Computed values

CHF₃ on clean anatase TiO₂(101) (coverage 0.86 per nm², intact) was studied in r2SCAN+rVV10, where its shortest bond length between an F atom of the adsorbate and an Ti atom of the surface equals 2.37 Å, its largest change in C-F bond length on adsorption equals 0.050 Å and its largest change in C-H bond length on adsorption equals -0.003 Å.
Within RPBE, atomic F adsorbed on TiN(111), with a full layer of O in the places of the next N (coverage 1.08 per nm²) (remark: an idealized termination; a bond of the surface opens) is found to have a shortest bond length between an F atom of the adsorbate and an Ti atom of the surface of 1.78 Å.
Within r2SCAN+rVV10, clean C54-TiSi₂(001) with adsorbed HF (coverage 0.64 per nm², intact) (remark: the thin slab distorts; the surface is metastable, as it has a lower form) is found to have a shortest bond length between an F atom of the adsorbate and an Ti atom of the surface of 2.19 Å and a largest change in F-H bond length on adsorption of 0.061 Å.